Within HSE06@PBE, HfZrN$_{2}$O [Cm, #8] is found to have a computed smallest direct gap of 3.330 eV.

TiTaNb$_{2}$Ir$_{8}$ [R3m, #160] was studied in PBEsol, where its density of states within about 0.4 eV of the Fermi level equals 1.035 states/eV per atom.